* InSbSTe2 in R3m, 2D sheet, 1 ML: r²SCAN+D3(BJ) average distance from each atom to its closest neighbor 2.846 angstrom, thickness between the outermost atoms 6.935 angstrom, lattice parameter along the a axis 4.097 angstrom
* GaAl5AsP5 in Pmm2: PBE total (electronic + ionic) dielectric constant 11.0
* Tl2ZnGeSe4 (100) in I-42m, 11.9 Å thin film: HSE06@PBE E_vac − E_VBM 5.94 eV
* Bi3SbTe6 in Cm, 2D sheet, 1 ML: PBE+D3(BJ) conduction band minimum below the vacuum level 4.26 eV
* PtNiGeSi in P21, (100) surface, 9.7 Å film: r2SCAN E_vac − EF 4.79 eV
* spinel Ge3N4, neutral interstitial Li, supercell size: 28 atoms, chemical potential limit: N-rich: PET-MAD-S 1.6 (machine-learned potential) defect formation enthalpy ΔHf 1.29 eV
* TiCrP (10-10) in P-62m, 16.5 Å thin film: LDA (remark: doubtful: it includes the strain energy of another functional's geometry) γ_surf 3.05 J m⁻²
* AgReO4 in I41/a, (001) surface, 11.3 Å film: HSE06@PBE conduction band minimum below the vacuum level 4.71 eV
* wurtzite GaN in P63mc, neutral interstitial N, simulation box of 36 atoms: WC calculated max. energy gap near EF 0.386 eV, calculated HOMO-LUMO gap 0.000 eV; vs expt.: undoped GaN (P63mc): band gap 3.3 eV (298 K)
* InAl2As2Sb in Imm2: HSE06 calculated max. energy gap near EF 1.298 eV, calculated HOMO-LUMO gap 1.298 eV
* rutile WO2, N substitutional on O, 6.25% N substitution: PBEsol density of states within about 0.4 eV of the Fermi energy 0.308 states/eV per atom
* AgBiOCl2 in Cmcm, sheet, 1 layer: r²SCAN+D3(BJ) E_vac − E_VBM 4.97 eV
* ordered In0.75Ga0.25Se0.5S0.5 in P3m1, neutral Se vacancy (site 2 of 2), 32-atom supercell at +1.5% (0001) epitaxial strain: HSE06@PBE calculated max. energy gap near EF 0.885 eV, calculated HOMO-LUMO gap 0.885 eV
* ZrWC2 in P-6m2: optB88-vdW density of states within about 0.2 eV of the Fermi energy 0.630 states/eV per atom, average electron speed at the Fermi level 3.110 10⁵ m/s
* antifluorite Li2O (111), 10.5 Å thin film: PBE (remark: doubtful: it includes the strain energy of another functional's geometry) γ_surf 0.50 J m⁻²
* Hg2ZnTe3 in C2, Au substituting for Hg, 1 in 8: r2SCAN (remark: doubtful: it includes the strain energy of another functional's geometry) substitution energy 0.63 eV